Computed values

NbIn2SbO8 in No. 8
functional: r2SCAN
mean distance between the indium site and the 6 closest atoms: 2.180 Å

GaInSc2SiO8 in No. 8
functional: PBEsol
mean distance between the indium site and the 6 closest atoms: 2.161 Å